DFT results

CuPt-ordered GaAlAs$_{2}$ in No. 160
functional: PET-MAD-S 1.6 (machine-learned potential)
volume: 22.9 Å³/atom

Ge$_{3}$Si$_{3}$N$_{8}$ in No. 44, neutral $\mathrm{V_{N}}$ (site 2 of 4), relative to the pure elements, supercell of 28 atoms
functional: GGA-PBEsol
remark: doubtful: it includes the strain energy of another functional's geometry
formation energy: 3.27 eV

AgCoNiAl$_{3}$ in No. 156, (11$\bar{2}$0) surface, thickness t = 6.3 Å
functional: GGA-PBE
mean distance to the nearest neighbour: 2.508 Å
distance between the film's outermost nuclei: 4.769 Å
shortest distance between two atoms: 2.436 Å

ZrFePdSi2 in I-4m2, (100) surface, 7.7 Å film
functional: PBE+rVV10L
remark: doubtful
density of states within about 0.2 eV of the Fermi level: 0.865 states/eV per atom

trigonal CN<sub>4</sub>Nb<sub>4</sub>W in P3m1, F<sub>C</sub>, 1 in 4
functional: r²SCAN
density of states within about 0.4 eV of the Fermi level: 0.195 states/eV per atom

Sn$_{2}$SSe in No. 31, (100) surface, thickness t = 6.2 Å
functional: GGA-PBE
surface energy: 0.36 J/m2

WCrSi4 in Cmmm
functional: DFT-LDA
density of states within about 0.2 eV of the Fermi level: 0.114 states/eV per atom
shear modulus (Hill average): 186.9 GPa
Young's modulus (Hill average): 438.6 GPa
Poisson's ratio (Hill average): 0.173
longitudinal speed of sound in a polycrystal: 7.821 km/s
transverse speed of sound in a polycrystal: 4.917 km/s

Zn2SSe in P63mc, P substituting for S, 1 in 8
functional: PBEsol+D3(BJ)
remark: doubtful: it includes the strain energy of another functional's geometry
substitution energy: 2.63 eV